Computed values

DD-PBE0 on HSE06 geometries predicts that Au on Zr's site in monoclinic ZrO2 [P21/c] (charge 0, spin 1/2, about C1 symmetry, nucleus: Zr with 7 O at 2.05 to 2.29 Å, 2.12 Å from the atom with the most spin) (remark: this charge is never the stable one) has a quadrupolar coupling constant of ⁹¹Zr of -16.9 MHz and a spin density integrated over the atom's Voronoi cell of -0.008 electrons.